First-principles data

Calculations on CoCrH6 (R-3, #148) with r²SCAN yield a threshold energy for strong absorption (10 per micrometer) of 1.324 eV, a reflectivity at 589 nm of 37.46 %, an index of refraction n for 589 nm light of 3.414, an absorption index k at 589 nm of 1.534, an index of refraction n for 193 nm light of 1.833 and an absorption index k at 193 nm of 1.877.
Calculations on ordered RbNaCuSb0.5P0.5 (Pm, #6) with HSE06 yield a threshold energy for strong absorption (10 per micrometer) of 1.998 eV, a reflectivity at 589 nm of 30.51 %, an index of refraction n for 589 nm light of 3.354, an absorption index k at 589 nm of 0.592, an index of refraction n for 193 nm light of 1.219 and an absorption index k at 193 nm of 1.765.
With r²SCAN, we obtain for Ag2Li2TiS4 (I-42m) (+2% uniaxial strain along [001], other dimensions held) a threshold energy for strong absorption (10 per micrometer) of 2.516 eV, a reflectivity at 589 nm of 23.82 %, an index of refraction n for 589 nm light of 2.907, an absorption index k at 589 nm of 0.001, an index of refraction n for 193 nm light of 1.982 and an absorption index k at 193 nm of 1.023.
Calculations on LiTiPtGa (F-43m, #216) with r²SCAN yield a threshold energy for strong absorption (10 per micrometer) of 1.752 eV, a reflectivity at 589 nm of 63.30 %, an index of refraction n for 589 nm light of 6.270, an absorption index k at 589 nm of 3.934, an index of refraction n for 193 nm light of 1.208 and an absorption index k at 193 nm of 2.855.
With HSE06, we obtain for ordered ZrAuAl0.25Ga0.75 (P-43m, #215) (uniaxially strained by +2% along [001]) a threshold energy for strong absorption (10 per micrometer) of 1.295 eV, a reflectivity at 589 nm of 46.52 %, an index of refraction n for 589 nm light of 4.942, an absorption index k at 589 nm of 1.288, an index of refraction n for 193 nm light of 1.508 and an absorption index k at 193 nm of 2.100.
With GW (G0W0@HSE06), we obtain for K3Zn2F7 (I4/mmm) a threshold energy for strong absorption (10 per micrometer) of 10.85 eV, a reflectivity at 589 nm of 2.491 %, an index of refraction n for 589 nm light of 1.375, an absorption index k at 589 nm of 0.000, an index of refraction n for 193 nm light of 1.417 and an absorption index k at 193 nm of 0.000.
With sX-LDA, we obtain for GeTiO3 (P4mm) (on the lattice of GeZrO3) a threshold energy for strong absorption (10 per micrometer) of 3.925 eV, a reflectivity at 589 nm of 16.35 %, an index of refraction n for 589 nm light of 2.357, an absorption index k at 589 nm of 0.000, an index of refraction n for 193 nm light of 2.568 and an absorption index k at 193 nm of 1.602.
When Ag3PO4 (P-43n) is measured, the refractive index is 1.975 (cubic H2_1, at 589 nm). Calculations on cubic Ag3PO4 with r²SCAN yield a threshold energy for strong absorption (10 per micrometer) of 4.158 eV, a reflectivity at 589 nm of 12.53 %, an index of refraction n for 589 nm light of 2.094, an absorption index k at 589 nm of 0.056, an index of refraction n for 193 nm light of 2.009 and an absorption index k at 193 nm of 0.944.
In experiments on unstrained TeO2 (phase not stated), the refractive index is 2.26 (at 633 nm, circularly polarised light). Calculations on γ-TeO2 (P212121) (-1% uniaxial strain along [001]) with DSH+SOC yield a threshold energy for strong absorption (10 per micrometer) of 5.536 eV, a reflectivity at 589 nm of 11.93 %, an index of refraction n for 589 nm light of 2.056, an absorption index k at 589 nm of 0.000, an index of refraction n for 193 nm light of 2.693 and an absorption index k at 193 nm of 0.964.
Calculations on HfSn2PtS8 (P3m1, #156) (+3.6% isotropic strain within the (0001) plane) with r²SCAN yield a threshold energy for strong absorption (10 per micrometer) of 1.919 eV, a reflectivity at 589 nm of 33.56 %, an index of refraction n for 589 nm light of 3.535, an absorption index k at 589 nm of 0.848, an index of refraction n for 193 nm light of 2.209 and an absorption index k at 193 nm of 1.761.
With rVV10, we obtain for CH6N3O4Re (P-1, #2) a threshold energy for strong absorption (10 per micrometer) of 4.045 eV, a reflectivity at 589 nm of 11.78 %, an index of refraction n for 589 nm light of 2.045, an absorption index k at 589 nm of 0.000, an index of refraction n for 193 nm light of 1.676 and an absorption index k at 193 nm of 1.040.
Calculations on ZnCdNbN3 (Cm, #8) with HSE06 yield a threshold energy for strong absorption (10 per micrometer) of 3.718 eV, a reflectivity at 589 nm of 20.65 %, an index of refraction n for 589 nm light of 2.666, an absorption index k at 589 nm of 0.000, an index of refraction n for 193 nm light of 2.558 and an absorption index k at 193 nm of 1.709.